Compound  Functional  Remark  Reaction energy (each species adsorbed separately) [eV]
the reaction Al(CH3)3Cl* + Rh(PF3)2* → Rh(CH3)(PF3)2* + Al(CH3)2Cl* on Rh(111)  optB88-vdW//rev-vdW-DF2  this method puts whole depositions too far uphill; a pose with a barely broken bond is lower  -1.07